Formula  System  Functional  Remark  Nearest nonbonded approach of adsorbate Hf to surface Cl [Å]  Maximum change in Hf–C bond length upon adsorption [Å]
HfCp2Me2 adsorbed on Si(100)-(2×1), with one Cl on each dimer atom  intact molecule, surface coverage 0.85 nm^-2  r2SCAN+rVV10  at best metastable, as a reacted form is lower in r2SCAN+rVV10  4.22  0.024